Compound & System & Method & Remark & Shift of the onset of the O K-edge absorption (relative to the same atom without the defect) [eV] & Shift of the centroid of the O K-edge absorption (relative to the same atom without the defect) [eV] \\
\hline
non-crystalline In-Ga oxide of metal composition In:Ga = 2:1 & O atom (neighbours Ga at 1.81 Å (which has 4 O), In at 2.13 Å (5 O), In at 2.15 Å (7 O); 2.25 Å from the defect) at an O vacancy (charge +2; the missing O was bonded to 2 In and 2 Ga; nearest metals Ga at 2.2 Å, In at 2.6 Å, In at 2.7 Å, Ga at 2.7 Å and Ga at 3.4 Å) & r2SCAN with a full core hole & such values missed their lab check; a learned potential made the glass & 0.01 & -0.45 \\